Tm3Co4Ni3B2 (thulium cobalt nickel boride) in R3m, no. 160; PBE; mass density: 10.13 g/cm³; total DOS at the Fermi energy: 0.74 per eV per atom
CaCeF6 (calcium cerium fluoride) in Pmma, no. 51, treated as non-magnetic; r2SCAN; mass density: 4.86 g/cm³; energy of cohesion: 5.50 eV/atom [experiment: CaCeF6 (hexagonal): density = 5 g/cm³ (experimental density)]